Simulation summary

PBEsol gives CdGa4Se7 (C2/c, monoclinic) an energy of formation of -0.49 eV per atom.
r2SCAN+rVV10 predicts that Cr2Te2BrI (Pmm2, orthorhombic) (spins ferromagnetic) has an energy of formation of -0.73 eV per atom.
HSE06 gives Ca4Fe4P4CN3 (I4mm, tetragonal) (remark: doubtful: it includes the strain energy of another functional's geometry) an energy of formation of -0.50 eV per atom.
r²SCAN gives InNi4 (Immm, orthorhombic) (spins ferromagnetic) an energy of formation of 0.03 eV per atom.
r²SCAN gives SrTi2HfO6 (P4/mmm) an energy of formation of -3.00 eV per atom.
r²SCAN predicts that La2Ni2SnSiAs2 (P4mm, tetragonal) has an energy of formation of -0.91 eV per atom.
rVV10 gives Cd4AtI7 (Cm, monoclinic) an energy of formation of -0.88 eV per atom.
LDA predicts that Cd5Mg2Te7 (R3m, rhombohedral) (remark: doubtful: it includes the strain energy of another functional's geometry) has an energy of formation of -0.37 eV per atom.